Simulation summary

We ran PBE+D3 on a two-dimensional structure of Mg$_{2}$Sb$_{2}$Se$_{3}$S$_{3}$ (remark: doubtful: it includes the strain energy of another functional's geometry) and found that its energy of mixing from MgSbSe3 and MgSbS3 as such sheets is 1.383 meV/atom.